When HfZr2Ti2N5 (R3m) (+1.5% biaxial strain in the (0001) plane) is calculated with PBEsol (remark: doubtful), the E_strained − E_unstrained is 7.160 meV atom⁻¹.

When rhombohedral ScBi2AlO6 (R3, No. 146) is calculated with SevenNet-0 (machine-learned potential) (remark: without LO-TO splitting), the highest Γ-point phonon frequency is 670 cm-1.

When rhombohedral Sc4InN5 (R-3m, No. 166) is calculated with LDA, the average volume per atom is 11.2 Å³ per atom.

We ran PBE on tetragonal TiNb3Ru4 (P4/mmm, No. 123) (biaxial ε∥ = -2.4%, (001) plane) and found that its relative change in the (001) interplanar spacing is 5.080 %.